Computed values

With rev-vdW-DF2, we obtain for a neutral Vac(Al) center in AlTaY [P4/nmm] (supercell size: 24 atoms, reference: pure elements) a formation energy of 2.49 eV.
Calculations on a (100)-oriented OsK2RbO4 surface [I-4m2] (film thickness 6.3 Å) with r²SCAN yield an electron affinity χ of 2.76 eV.
Calculations on ordered LaIn0.5Ga0.5 [P4/mmm] with r2SCAN+rVV10+SOC yield a formation energy of -0.64 eV/atom.
With SevenNet-l3i5 (machine-learned potential), we obtain for the (010) surface of IrCoNiAl3 [Amm2] (8.2 Å film) an E_surf of 1.54 J/m2.